Calculated properties

| crystal | space group | functional | result |
|---|---|---|---|
| langasite-type La3Ga5HfO14 | - | HSE06 | calculated direct band gap 5.61 eV; calculated electronic band gap Eg with SOC included 5.57 eV; calculated smallest same-k valence-to-conduction gap with SOC 5.61 eV |
| (NH4)2S | Fm-3m | r2SCAN+rVV10 shifted to the HSE06 gap | long-wavelength index of refraction 1.73; optical permittivity ε_opt 2.98; index of refraction at 589 nm 1.76; constringence 28; direct absorption onset at α = 1 μm⁻¹ 5.01 eV; calculated absorption onset energy minus bandgap 0.48 eV |
| RhIrGaAl | P4mm | r2SCAN | NN Rh–Ga separation 2.58 Å; NN Rh–Al separation 2.59 Å; NN Ir–Al separation 2.60 Å |
| Li4Y3USe8 | R-3m | r2SCAN | effective mass of electrons in the (001) plane 0.46 mₑ; effective mass of electrons along the crystallographic c axis 0.62 mₑ |